DFT results

Q: What does HSE06 give for BiOsBa2O6 in No. 148 (+0.75% uniaxial strain along [1-100]) (remark: not the ground state)?
A: The total magnetic moment per atom is 0.30 μB/atom.